Crystal & Case & Functional & Remark & Result \\
\hline
a single Ir adatom at an A step (with a square microfacet) of Pd(111) & - & transition-state theory on RPBE with PBEsol's prefactor & the same calculation in r2SCAN+rVV10 missed its lab check on barriers; the adatom is metastable, as it's lower once it enters or rearranges the surface; functionals disagree on its spin; the slab's magnetism may be an artefact & rate per path of hopping along the step's foot (25 °C) 9.5 s⁻¹; rate per path of hopping along the step's foot (100 °C) 2000 s⁻¹; rate per path of hopping along the step's foot (250 °C) 870000 s⁻¹; rate per path of hopping along the step's foot (400 °C) 2.5e+07 s⁻¹ \\
near-interfacial V_O in an amorphous La$_2$O$_3$/SiO$_2$ bilayer, both layers amorphous & 0.1 Å into the amorphous SiO2 from interface 2, at a site bonded to 2 La + 1 Si & HISS & one site in one model; a nearby site is lower; a lower state of another sort isn't counted; includes a wider rearrangement of the stack; not converged with the cell's size; the same calculation in HSE06 missed its lab check & effective correlation energy U (charge +1) -1.04 eV \\
Ge(111), with one H on each top Ge atom, after replacing 0.8 H per nm² by F & reaction H(surface) + HF(g) → F(surface) + H2(g), 1.25 nm² cell & r2SCAN+rVV10 & this method missed its lab check on metals & mean reaction energy (from zero up to this coverage) -0.42 eV \\
elementary step SiHCl$_3$* → SiCl$_3$* + H* on the Si-precovered (15.8 per nm²) Si-terminated PtSi(011) surface, axes b < a < c & 1.58 nm² cell & harmonic transition-state theory on rev-vdW-DF2 & this method missed its lab check on clean surfaces' barriers; the saddle has no imaginary mode on a rigid slab; the search may have missed a lower arrangement of the layer; may be too fast, as any rise to the separated fragments isn't counted & log10 of the forward rate constant in s⁻¹ (200 °C) 5.1; log10 of the forward rate constant in s⁻¹ (300 °C) 6.3; log10 of the forward rate constant in s⁻¹ (400 °C) 7.0; log10 of the reaction probability per collision from the gas (300 °C) -6.2 \\
product complex for the gas-phase ligand-exchange reaction InF$_3$ + In(CH$_3$)$_3$ → In(CH$_3$)F$_2$ + In(CH$_3$)$_2$F & singlet & r2SCAN-D4//ωB97X-D3(BJ) & not checked against measurements & enthalpy at 298 K relative to the separated reactants -294.2 kJ/mol \\
diffusion of the pair of substitutional Mo and a vacancy on Al sites along the Σ5 (210)[001] symmetric tilt grain boundary in L12 Al3Sc & - & DFT (PBEsol) & not checked against measurements & segregation energy from the same defect in bulk Al3Sc (negative if bound) -1.28 eV \\
GaN (gallium mononitride) & complex formed by gallium-site iron and nitrogen-site arsenic, in its lowest form at each charge & HSE06 hybrid DFT & not checked against measurements & relaxation volume (charge -1, Fermi level at the valence band top) 18.7 Å³; relaxation volume (charge -1, Fermi level at the conduction band bottom) 12.6 Å³; slope of the formation energy with tensile biaxial strain in the (001) plane (charge -1, Fermi level at the valence band top) -353 meV/%; slope of the formation energy with tensile strain under uniaxial stress along [100] (charge -1, Fermi level at the valence band top, minimum over orientations) -127 meV/%; slope of the formation energy with tensile strain under uniaxial stress along [100] (charge -1, Fermi level at the valence band top, maximum over orientations) -116 meV/% \\
non-crystalline In–Ga–Zn oxide with [In]:[Ga]:[Zn] = 10:1:1 & O atom (bonded to 4 In; to 3 In and 1 Ga without the defect; 3.35 Å from the defect) at an O vacancy (charge 0; the missing O was bonded to 3 In and 1 Ga; nearest metals Ga at 1.5 Å, In at 2.2 Å, In at 2.2 Å, In at 2.8 Å and In at 3.6 Å) & r2SCAN meta-GGA & such values missed their lab check; a learned potential made the glass; the structure isn't a minimum in HSE06; includes a lasting rearrangement of the glass & quadrupole coupling C_Q of ¹⁷O 2.23 MHz; field-gradient asymmetry η 0.76 \\